Compound  Space group  Case  Method  Result
TiFeRhAl  F4̄3m, No. 216  Fe-57 Mossbauer data  r2SCAN  δ(Fe) relative to α-Fe 0.20 mm/s; iron quadrupole splitting Δ 0.00 mm/s
BaFeNpO₅  C2/c, No. 15  Fe-57 Mossbauer data  r2SCAN  δ(Fe) relative to α-Fe 0.78 mm/s; iron quadrupole splitting Δ -1.73 mm/s; main component V_zz of the EFG tensor at Fe -10.4 ×10²¹ V/m²; η of the EFG at Fe 0.00; spin magnetic moment within the sphere around the iron atom 3.33 μ_B